{"compound": "La6As2P3Se", "space_group": "P-1, No. 2", "system": "point defect Si_{As}, 1/6 substitution", "method": "GGA-PBEsol", "remark": "doubtful: the average over energy may be far from the value at the Fermi level itself, and can even change the other way", "mean density of states in a window of roughly ±0.4 eV centred on E_F [states/eV per atom]": 0.237}
{"compound": "PtPdZn4(100) surface", "space_group": "C2/m, No. 12", "system": "8.1 Å thick film", "method": "r²SCAN", "mean density of states in a window of roughly ±0.2 eV centred on E_F [states/eV per atom]": 0.302}
{"compound": "Zr2Fe3Ni", "space_group": "R-3m, No. 166", "system": "neutral point defect Fe_{Zr}, periodic cell with 24 atoms", "method": "GGA-PBEsol", "remark": "not the ground state", "average outward breathing displacement of the defect's nearest neighbours [angstrom]": -0.047, "max. displacement of host atoms [angstrom]": 0.207}
{"compound": "PtAg3Zn4", "system": "(110)-oriented film, roughly 8 angstroms thick", "method": "GGA-PBEsol", "unit-cell edge length a [angstrom]": 4.086, "lattice parameter b [angstrom]": 14.24, "average nearest-neighbour interatomic distance [angstrom]": 2.646, "height difference Δz between the highest and lowest atoms [angstrom]": 6.407}
{"compound": "Ti4CoPd", "space_group": "P4/mmm, No. 123", "system": "neutral point defect V_{Ti} (13-fold site), periodic cell with 24 atoms", "method": "r2SCAN+rVV10", "mean density of states in a window of roughly ±0.4 eV centred on E_F [states/eV per atom]": 0.777, "spin polarization around the Fermi energy [%]": 0.00, "total spin moment per cell [μB]": 6.017, "largest atomic spin magnetic moment [μB]": 1.208}
{"compound": "LaFI2", "space_group": "P63/mmc, No. 194", "system": "2D sheet, N = 2 layers", "method": "rVV10", "valence band maximum below the vacuum level [eV]": 6.50}
{"compound": "Co6Zn2CdSi3", "space_group": "Cmmm, No. 65", "method": "TM", "formation energy [eV/atom]": -0.38}
{"compound": "HfZrO", "space_group": "P3m1", "method": "HSE06", "mean density of states in a window of roughly ±0.2 eV centred on E_F [states/eV per atom]": 0.198, "average band velocity magnitude at E_F [10⁵ m/s]": 7.852}
{"compound": "SrNi4O8", "space_group": "R-3m", "system": "Sb substituting for Ni (site 1 of 2), 1 in 8", "method": "HSE06", "total spin moment per cell [μB]": 5, "largest atomic spin magnetic moment [μB]": 1.729}
{"compound": "akimotoite (magnesium metasilicate)", "space_group": "R-3, No. 148", "system": "point defect Pd_{Mg}, 1/8 substitution", "method": "mBEEF", "total spin moment per cell [μB]": 1.999, "largest atomic spin magnetic moment [μB]": 1.374}
{"compound": "HfV3In2C2(11-20) surface", "space_group": "P3m1, No. 156", "system": "4.6 Å thick film", "method": "r²SCAN", "E_surf [J/m2]": 2.03}
{"compound": "Ca5MgS6", "space_group": "C2/m", "system": "(010) surface, 5.9 Å film", "method": "HSE06", "calculated electronic band gap [eV]": 2.47}